DFT results

Task: estimate the PET-OMat-S (machine-learned potential) result for Ni2Pd4AgBi (P4/mmm).
Answer: bulk modulus 139 GPa